Crystal  Symmetry  Case  Functional  Result
wurtzite GaN  P63mc  complex of a substitutional scandium impurity at the gallium site and a substitutional lithium impurity at the gallium site, charge -2, Cs symmetry, local vibrational mode: the 8th highest of 9, in a phonon gap  r2SCAN  fraction of the mode's kinetic energy localized on the defect's Li atom 0.29; proportion of the vibrational mode's kinetic energy carried by an N neighbour 2.01 Å away from the Li of the defect (greater share of 2 such neighbours) 0.23; kinetic energy distribution (KED) fraction for the more weakly contributing of 2 N atoms located 2.01 Å from the defect Li 0.12; kinetic energy fraction of the mode localized on a Ga atom near the defect 0.07; angle between the c axis and the displacement of the defect Li atom 85 deg
zinc-blende InP  F-43m  Si on In's site next to a vacancy of P, charge +1, Cs symmetry, local vibrational mode: the 2nd highest of 5  r2SCAN  fraction of the mode's kinetic energy localized on the defect's Si atom 0.57; maximum kinetic energy distribution (KED) fraction among the 3 phosphorus atoms 2.29 Å from the defect's silicon 0.26; squared amplitude of the normalized mass-weighted eigenvector on a P atom 2.29 Å from the defect Si, 2nd largest of 3 such values 0.09; 3rd largest fractional contribution to the mode kinetic energy among the 3 P neighbors 2.29 Å away from the Si of the defect 0.06; vibration angle of the defect's Si atom from a ⟨111⟩ direction 20 deg
HfO2 (hafnium oxide)  Pca21  complex of a substitutional silicon impurity at the hafnium site and a substitutional silicon impurity at the hafnium site, charge -2, C1 symmetry, local vibrational mode: the 3rd highest of 7  r2SCAN  mode kinetic energy fraction on O at 1.64 Å from the defect's Si 0.25; proportion of the vibrational mode's kinetic energy carried by the defect Si with the larger separation from its closest O 0.19; mode kinetic energy fraction on O at 1.66 Å from the defect's Si 0.15; mode kinetic energy fraction on O at 1.63 Å from the defect's Si 0.10; mode kinetic energy fraction on O at 1.69 Å from the defect's Si 0.09; mode kinetic energy fraction on O at 1.67 Å from the defect's Si 0.07